First-principles data

Crystal & Case & Theory & Remark & Quadrupole coupling C_Q of ¹⁷O [MHz] \\
\hline
a-In–Ga–Zn–O with cation ratio In:Ga:Zn = 2:1:2 & O atom (bonded to 1 In and 3 Zn; 3.69 Å from the defect) at interstitial H (charge -1; as a hydroxyl; nearest metals Zn at 2.4 Å, In at 2.5 Å, Zn at 2.7 Å, Zn at 2.7 Å and In at 2.9 Å) & LAK on r2SCAN geometries & such values missed their lab check; a learned potential made the glass; metals trap two of the electrons, and in HSE06 such forms are almost never as stable as charge +1; includes a lasting rearrangement of the glass & -2.24 \\